[r²SCAN+U] NiCu3O4 (space group Pmma, no. 51): formation energy = -0.88 eV per atom
[r²SCAN] AlMgON (space group Pca2_1, no. 29): formation energy = -2.22 eV per atom
[r²SCAN+U] Mn(SO4)F (space group C2/c): formation energy = -1.88 eV per atom
[r²SCAN] MoB2O6 (space group P1): formation energy = -2.29 eV per atom
[r²SCAN+rVV10] Hg4SiO4 (space group P-1, no. 2): formation energy = -1.21 eV per atom
[r²SCAN] AlYSr2O5 (space group P2_1, no. 4): formation energy = -3.36 eV per atom
[r²SCAN+rVV10] Ni3ZnS4 (space group R3m, no. 160): formation energy = -0.46 eV per atom
[r²SCAN] BaMn2O3 (space group Fdd2): formation energy = -2.10 eV per atom
[r²SCAN] RuCu2O5 (space group P-1, no. 2): formation energy = -0.79 eV per atom
[r²SCAN] GaRu3Ge2 (space group P4/mmm, no. 123): formation energy = -0.28 eV per atom
[r²SCAN] IrOsRuRe (space group Amm2, no. 38): formation energy = -0.17 eV per atom
[r²SCAN] Ga5NiCo4 (space group P4/m, no. 83): formation energy = -0.23 eV per atom
[r²SCAN] BaCa2As2O8 (space group R-3, no. 148): formation energy = -2.49 eV per atom
[r²SCAN] MoZn2YO6 (space group Pca2_1, no. 29): formation energy = -2.37 eV per atom
[r²SCAN+rVV10] HfAl2S5 (space group I-4m2, no. 119): formation energy = -1.45 eV per atom
[r²SCAN+rVV10] Ru2AuAgSe5 (space group Cm, no. 8): formation energy = -0.18 eV per atom